NbAl3 [I4/mmm], D022 structure, in biaxial tension in (100), equal strains in the plane, free along its normal by DFT (r2SCAN) (remark: past the first instability in r2SCAN) → lowest phonon frequency (over a small supercell's wavevectors without the translations, negative if imaginary, at 10% biaxial strain) -1.30 THz
bare rutile TiO2(110), top Ti atom (originally bonded to 5 O) carrying 1 OiPr (the surface has 1 H on its O atoms), 1.15 nm² cell by r2SCAN+rVV10 (remark: sensitive to the slab's thickness) → Bader charge of the Ti atom 2.34 e, total Bader charge of the ligands -0.43 e, outward displacement of the Ti atom 0.47 Å, length of the Ti atom's shortest bond to the surface 1.97 Å, number of the Ti atom's remaining bonds to the surface 5
freestanding ZrO₂ membrane with (001) faces and 6 cation layers, derived from the polar oIII polymorph (Pca2_1), polar axis c, with 1 HCl taken up on each face per 27 Å² cell, faces named by its polarization as cut by r2SCAN on r2SCAN+rVV10 geometries (remark: not checked against measurements; the film left that phase as it relaxed, and what it became depends on the search; rough, as the bare film leaves this phase) → energy change from the bare film (per HCl taken up, negative if favorable) -1.901 eV
SiH₂ on Si-terminated Mo₃Si(110) with 17.7 F atoms per nm² preadsorbed, 1.35 nm² cell by optB88-vdW//rev-vdW-DF2 (remark: the same calculation in rev-vdW-DF2 missed its lab check on clean surfaces; the surface itself rearranges; the layer rearranges into a higher form than its reference, and a lower one may exist; an adsorbed state may be short-lived) → formation energy (against SiH4(g) and H2(g)) 1.32 eV, change in adsorption energy from the clean surface (positive if weaker) 2.19 eV